DFT results

[HSE06 hybrid DFT] MgYAu2Cd2 (P-3m1): V/N = 21.4 Å³/atom
[HISS] Zn4Cu4As3P (I4mm, tetragonal): V/N = 15.2 Å³/atom